We ran r²SCAN+SOC on a Ti₄Ru(11-20) slab (R-3m) (film 6.6 angstroms in thickness) and found that its N(E) within ~0.2 eV of E_F is 1.396 states/eV per atom. We ran HISS on a Fe₂Pt₂Pd₅(100) slab (C2/m) (film 8.2 angstroms in thickness) and found that its N(E) within ~0.2 eV of E_F is 0.241 states/eV per atom, its spin polarization around the Fermi energy is -24.70 % and its highest spin moment of any atom is 3.580 μB.